rev-vdW-DF2 gives OH on the methylcyclopentadienyl-modified Ir(111) slab (initial MeCp surface density 1.9 per nm²) (1.61 nm² cell) (remark: this method missed its lab check on clean surfaces; the clean surface's cell may differ in width) a coverage-induced change in adsorption energy from the clean surface (positive if weaker) of -0.09 eV. rev-vdW-DF2 gives H2 adsorbed on the Ru(0001) surface at an ethylbenzene precoverage of 1.3 nm⁻² (1.59 nm² cell, PhEt: ethylbenzene) (remark: this method missed its lab check on clean surfaces; it may split as it lands; the clean surface's cell may differ in width) a coverage-induced change in adsorption energy from the clean surface (positive if weaker) of 0.03 eV. RPBE//rev-vdW-DF2 gives N(CH3)3 on AlCl-precovered Rh(111) (9.9 AlCl/nm²) (1.01 nm² cell) (remark: the same calculation in rev-vdW-DF2 missed its lab check on clean surfaces; it binds differently on the clean surface) a coverage-induced change in adsorption energy from the clean surface (positive if weaker) of 0.27 eV. r2SCAN+rVV10//rev-vdW-DF2 gives MoCl5 adsorbed on Mo(110) precovered with 6.2 O per nm² (1.12 nm² cell) (remark: the same calculation in rev-vdW-DF2 missed its lab check on clean surfaces; the layer rearranges into a higher form than its reference, and a lower one may exist; it may split as it lands; an adsorbed state may be short-lived) a coverage-induced change in adsorption energy from the clean surface (positive if weaker) of 1.10 eV.